Computed values

Formula & Symmetry & System & Method & Remark & Result \\
\hline
Co & P6$_3$/mmc & (0001) cleavage through a layer of substitutional Ni on Co sites, 4.78 Ni per nm² or 1 per 4 primitive cells of the plane, neutral cell, cut between atomic planes 1.98 Å apart & PBEsol & - & traction (at a rigid opening of 0.25 Å) 29.5 GPa; traction (at a rigid opening of 0.45 Å) 35.7 GPa; traction (at a rigid opening of 0.53 Å) 35.9 GPa; traction (at a rigid opening of 0.65 Å) 35.2 GPa; traction (at a rigid opening of 0.9 Å) 30.2 GPa; traction (at a rigid opening of 1.4 Å) 17.8 GPa \\
bare non-crystalline InGaZnO$_4$ & - & surface In atom (bonded to 4 O, and to F of the adsorbate; 1.2 Å below the adsorbate-free surface's top heavy atom) beside reacted ClF3 (split into ClF2 (on In and O) and F (on Zn)), coverage 0.86 per nm² & r²SCAN ΔSCF on r²SCAN+rVV10 geometries & its lab check passed, but had no case like this; one small patch, and a learned potential made the glass; its calibration, in a metal, may not carry over; other products may be lower & core-level In 3d5/2 binding energy (from the vacuum level of the adsorbate-free surface, calibrated to one measured line) 451.15 eV \\